Task: estimate the r2SCAN result for the complex formed by N incorporated on the O sublattice and Al incorporated on the Hf sublattice (N_O–Al_Hf) in m-HfO2 (lowest-energy configuration for each charge state) (remark: the supercell may bias an open shell's anisotropy; not checked against measurements).
Answer: slope of the formation energy with tensile biaxial strain in the (001) plane (charge +3, Fermi level at the valence band top) -70 meV/% and slope of the formation energy with tensile strain under uniaxial stress along [100] (charge +3, Fermi level at the valence band top) 26 meV/%

Q: What does ωB97X-D3(BJ) give for gaseous SnH3(NH2)⁻ (doublet, anion of: amidotrihydridotin) (remark: the ion is at best metastable)?
A: The largest H-Sn-N angle is 163 degrees.

Q: What does PBEsol on r2SCAN+rVV10 geometries give for rock-salt MgO with 4 Be for Mg in 16 formula units (one quasi-random cell, (001) film at -2% biaxial strain, space group P1, pseudocubic axes a ≤ b) (remark: not checked against measurements)?
A: The mean Born effective charge of O along a is -1.94 e, the mean Born effective charge of O along b is -1.95 e and the mean Born effective charge of O along c is -1.95 e.

Task: estimate the transition-state theory on HSE06-D3(BJ)//r2SCAN+rVV10 with a CCSD(T) cluster correction result for the reaction AsH3(g) + Cl* → AsH2* + HCl(g) (exchange with a surface group; the two bonds swap partners) at a surface Ge atom on Cl-terminated Ge(111) (A = 1.25 nm² per surface cell) (remark: not checked against measurements).
Answer: log10 of the rate of crossing the barrier in s⁻¹ (from the gas at 1 Torr, per free site, 300 °C) -11.9, log10 of the rate of crossing the barrier in s⁻¹ (from the gas at 1 Torr, per free site, 400 °C) -9.8 and log10 of the rate of crossing the barrier in s⁻¹ (from the gas at 1 Torr, per free site, 500 °C) -8.3

Q: What does PBEsol at r2SCAN's lattice give for the complex formed by N incorporated on the O sublattice and C incorporated on the Si sublattice (N_O–C_Si) in alpha-quartz SiO2 (P3221) (charge -1, C1 symmetry, local vibrational mode: the highest of 4, shared by the defect's C and N) (remark: its lab check passed, but had no case like this; the structure may be metastable in r2SCAN)?
A: The harmonic wavenumber is 1429 cm-1.

Task: estimate the optB88-vdW//rev-vdW-DF2 result for the reaction Rh(CH2CHCH2)3(g) + 18 N2O(g) → Rh(s) + 9 CO2(g) + 15/2 H2(g) + 18 N2(g) (remark: this method missed its lab check, putting depositions too far uphill).
Answer: electronic reaction energy -42.97 eV, reaction free energy with each gas at 1 bar (200 °C) -55.17 eV, reaction free energy with each gas at 1 bar (300 °C) -57.27 eV and reaction free energy with each gas at 1 bar (400 °C) -59.43 eV

Task: estimate the r2SCAN+rVV10 result for a one-atom-thick W film lattice-matched to Ru(0001) (remark: the added element's arrangement is assumed).
Answer: work function 5.53 eV

Task: estimate the rev-vdW-DF2 result for Nb7P4 (C2/m).
Answer: highest phonon frequency, without LO-TO splitting 440 cm-1, zero-point energy 0.043 eV/atom and vibrational entropy at 298 K per mole of formula units 285.2 J/(mol K)

Task: estimate the r2SCAN+rVV10 result for 2L HfS2 (parallel, AbC AbC) (sites labeled bottom to top, uppercase for anions and lowercase for cations) (remark: not checked against measurements).
Answer: valence band maximum relative to the vacuum above (at Γ) -6.703 eV, share of the valence band maximum on layer 1 from the bottom 50 %, share of the valence band maximum on layer 2 from the bottom 50 %, conduction band minimum relative to the vacuum above (at M) -5.152 eV, share of the conduction band minimum on layer 1 from the bottom 50 % and share of the conduction band minimum on layer 2 from the bottom 50 %

Task: estimate the r2SCAN+rVV10 result for one Kr atom in H-containing amorphous SiBCN (8 at.% H, simulated as Si28B24N54C8H10) (in the ring of 5 Si, 4 B, 1 C and 8 N atoms forming one cell's bottleneck, centered 1.68 Å from the closest atom of the undeformed glass, with a closest contact of 1.94 Å between Kr and H) (remark: not checked against measurements; the glass is a bond-switching model).
Answer: barrier to permeation (highest point of the easiest path through the glass, relative to the free gas) 1.10 eV, barrier to diffusion (highest point of the easiest path through the glass, relative to the lowest site) 1.42 eV and zero-point correction to the barrier to permeation 0.02 eV

Q: What does PBEsol give for SrTiO3 in the perovskite structure with 1 La and 1 Al substituting for Sr and Ti, respectively, per 4 f.u. (minimum-energy configuration among those tried, (001) film, biaxial strain ε∥ = +3%, SG P1, apc ≤ bpc) (remark: not checked against measurements; for one orientation of the dopants; the cell is polar, so this may be a frozen ferroelectric's response; omits the quantum motion that keeps real SrTiO3 non-polar; includes local shifts around the defects)?
A: The ionic polarization from formal charges is 18.8 μC/cm².

Q: What does r2SCAN give for an oxygen divacancy (V_O–V_O) in zircon-type ZrSiO4 (charge 0, atom: O with 1 Si at 1.64 Å and 2 Zr at 2.14 to 2.21 Å, 2.4 Å from the defect) (remark: the vacancy's electrons may be shared out unevenly)?
A: The Bader charge of O (ground state) is -1.50 e and the change in the Bader charge of O (from the perfect crystal) is -0.02 e.